First-principles data

one-shot HSE06 on r2SCAN+rVV10 orbitals and geometries gives a free-standing (100) film of 6 cation layers cut from antipolar orthorhombic (Pbca) Hf0.5Zr0.5O2 (indexed on a 10.0 × 5.2 × 5.1 Å cell, Hf and Zr in alternate planes, at +3% biaxial strain, bare) (remark: not checked against measurements; the k-mesh can miss a band edge) an electron affinity (EA) based on the bulk conduction band edge, averaged over the top and bottom surfaces of 3.17 eV.